isolated slab with 7 metal-atom layers built from bulk non-polar Pbcn ZrO2 in the (101) orientation, indexed on a 5.0 × 5.6 × 5.2 Å cell, bare | r2SCAN+rVV10 (remark: this method missed its lab check; the Pbcn crystal isn't quite a minimum) | interlayer relaxation between cation layers 1 and 2 relative to the bulk (numbered from the surface with the higher vacuum level) -28.2 % | interlayer relaxation between cation layers 2 and 3 relative to the bulk (numbered from the surface with the higher vacuum level) 15.2 % | interlayer relaxation between cation layers 3 and 4 relative to the bulk (numbered from the surface with the higher vacuum level) -5.2 % | interlayer relaxation between cation layers 4 and 5 relative to the bulk (numbered from the surface with the higher vacuum level) -1.2 % | interlayer relaxation between cation layers 5 and 6 relative to the bulk (numbered from the surface with the higher vacuum level) 15.8 % | interlayer relaxation between cation layers 6 and 7 relative to the bulk (numbered from the surface with the higher vacuum level) -30.6 %
unsupported 8-cation-layer Hf0.5Zr0.5O2 (-101) slab cleaved from the monoclinic P21/c phase, Hf and Zr in alternate planes, 2×1 cell, bare | r2SCAN+rVV10 (remark: this method missed its lab check) | interlayer relaxation between cation layers 1 and 2 relative to the bulk (numbered from the surface, averaged over both faces) -12.4 % | interlayer relaxation between cation layers 2 and 3 relative to the bulk (numbered from the surface, averaged over both faces) -5.5 % | interlayer relaxation between cation layers 3 and 4 relative to the bulk (numbered from the surface, averaged over both faces) 1.6 % | interlayer relaxation between cation layers 4 and 5 relative to the bulk (numbered from the surface, averaged over both faces) -3.4 %
unsupported 6-cation-layer HfO2 (100) slab cleaved from the monoclinic P21/c phase, 1×2 cell, bare | r2SCAN+rVV10 (remark: this method missed its lab check) | interlayer relaxation between cation layers 1 and 2 relative to the bulk (numbered from the surface, averaged over both faces) -2.2 % | interlayer relaxation between cation layers 2 and 3 relative to the bulk (numbered from the surface, averaged over both faces) 0.2 % | interlayer relaxation between cation layers 3 and 4 relative to the bulk (numbered from the surface, averaged over both faces) -0.2 %
free-standing β-Ga2O3 (001) slab (C2/m phase) with 5 cation layers, indexed on a 12.2 × 3.0 × 5.8 Å cell, bare | r2SCAN+rVV10 (remark: this method missed its lab check) | interlayer relaxation between cation layers 1 and 2 relative to the bulk (numbered from the surface with the higher vacuum level) 0.5 % | interlayer relaxation between cation layers 2 and 3 relative to the bulk (numbered from the surface with the higher vacuum level) -1.4 % | interlayer relaxation between cation layers 3 and 4 relative to the bulk (numbered from the surface with the higher vacuum level) -1.5 % | interlayer relaxation between cation layers 4 and 5 relative to the bulk (numbered from the surface with the higher vacuum level) 10.4 %